DFT results

## UNiZn (P-62m)
r²SCAN results
states at the Fermi level: 0.63 per eV per atom

## CsNH2SO3 (P21/c)
r²SCAN results
energy of formation: -1.25 eV/atom

## C16H17NO3S (P-1)
r2SCAN with spin–orbit coupling results
valence spin splitting: 0.00 meV
valence spin splitting coefficient α: 0.00 eV Å
conduction spin splitting: 0.00 meV
conduction spin splitting coefficient α: 0.00 eV Å

## HfNiIrAl (F-43m)
r²SCAN results
interband ε2 (0.5 eV): 30
interband ε2 (0.75 eV): 97
interband ε2 (1 eV): 63
interband ε2 (1.25 eV): 19
interband ε2 (1.5 eV): 15
interband ε2 (2 eV): 14

## Ba11(CN2)2N6 (P42/mnm)
r²SCAN results
nearest neighbours (C–N): 1.23 Å
nearest neighbours (Ba–N): 2.62 Å

## Ba2Pt3 (Cmce)
r²SCAN results
volume: 25.2 Å³/atom

## AgBi2SnS5 (Cmc21), Sn-119 Moessbauer spectrometry
r2SCAN+rVV10 results
isomer shift against CaSnO3 or SnO2 (Sn): 2.49 mm/s
quadrupole splitting (Sn): 0.08 mm/s
field gradient Vzz (Sn): -0.86 ×10²¹ V/m²
field gradient's asymmetry (Sn): 0.61

## Zr4N5 (C2/m)
r²SCAN results
states at the Fermi level: 0.22 per eV per atom

## MnRhIrGa (F-43m)
r²SCAN results
states at Fermi level with spin-orbit coupling: 0.45 per eV per atom

## Cu2PdGe (I-4m2)
HSE06 results
calculated band gap: 0.00 eV

## Ti2SnC MAX phase (P63/mmc)
r²SCAN results
field gradient Vzz (C): 0.14 ×10²¹ V/m²
field gradient's asymmetry (C): 0.00

## K4AgPu3Se8 (R-3m)
r2SCAN+rVV10 results
sizes of spin moments (with spin-orbit coupling, Pu): 4.27 μB
net spin moment (with spin-orbit coupling): 12.60 μB per formula unit

## CaBeAsH (R-3m)
r²SCAN results
r2SCAN gap without the coupling: 1.03 eV

## Zr2BiP (P63/mmc)
r²SCAN results
states at the Fermi level per eV per atom of its element (Zr 4d): 0.45
states at the Fermi level per eV per atom of its element (Bi 6s): 0.007
states at the Fermi level per eV per atom of its element (Bi 6p): 0.052
states at the Fermi level per eV per atom of its element (P 3p): 0.021

## Rb2Zr6O13 (C2/m)
r²SCAN results
nearest neighbours (Zr–O): 1.93 Å
nearest neighbours (Rb–O): 2.88 Å

## Sc3Pd12Al (P4/mmm)
r²SCAN results
plasma frequency: 3.90 eV
rms Fermi velocity: 3.69 ×10⁵ m/s
resistivity times mean free path: 14.1 ×10⁻¹⁶ Ω m²
lowest plasma frequency: 3.25 eV
highest plasma frequency: 4.19 eV
resistivity times mean free path along best axis: 12.4 ×10⁻¹⁶ Ω m²

## Bi2N2Se3 (P-1)
r2SCAN+rVV10 results
mean Bader charge (Bi): 1.14 e
mean Bader charge (N): -0.03 e
mean Bader charge (Se): -0.74 e

## C2H4AgN5O5 (Cc)
r2SCAN+rVV10 results
electrons per atom (filled shells, N 2p): 3.3
band centre from the valence band top (filled shells, N 2p): -6.56 eV
electrons per atom (filled shells, H 1s): 0.5
band centre from the valence band top (filled shells, H 1s): -8.35 eV

## LaPd5In2 (Immm)
r²SCAN results
mean interband ε2 from 800 to 2500 nm: 26

## Rb2CuVBr6 (P-3m1)
r2SCAN+U+rVV10 results
mean Bader charge (Rb): 0.87 e
mean Bader charge (Cu): 0.62 e
mean Bader charge (V): 1.60 e
mean Bader charge (Br): -0.66 e

## VRuP (P-62m)
r²SCAN results
remark: With all its spins parallel, the crystal lies 32 meV per spin above this order in r2SCAN, which is far less than in the model. So its spins don't follow the model, and none of these values can be relied on
mean spins with what they induce (V): 1.79 μB

## C13H15ClO (P-1)
HSE06 results
calculated band gap: 3.51 eV

## Na2LiSrBr5 (Cmc21)
r2SCAN+rVV10 results
electron density of states mass: 0.37 m_e
effective density of conduction states at 300 K: 5.6e+18 per cm³
distance to the next conduction band: 0.60 eV
hole mass: 2.5 m_e
hole density of states mass: 2.3 m_e
effective density of valence states at 300 K: 8.8e+19 per cm³

## Ca2AgAl6 (C2/m)
r²SCAN results
elastic constant (C11): 110 GPa
elastic constant (C12): 36.0 GPa
elastic constant (C13): 43.1 GPa
elastic constant (C22): 118 GPa
elastic constant (C23): 45.5 GPa
elastic constant (C33): 110 GPa